First-principles data

formula & symmetry & system & theory & remark & electron affinity (EA) [eV] \\
\hline
ordered CdI1.5Cl0.5 & - & freestanding sheet & PBE+D3 & - & 4.05 \\
(001)-oriented B1 potassium fluoride surface & - & film 21.3 angstroms in thickness & HSE06 & - & 0.82 \\
monoclinic BiSb3Se3Te3 & Pm & freestanding sheet, 2 monolayers & LDA & doubtful & 4.65 \\
(110)-oriented tetragonal ordered Sr0.5Ca0.5Te surface & P4/mmm & film 16.2 angstroms in thickness & LDA & - & 3.07 \\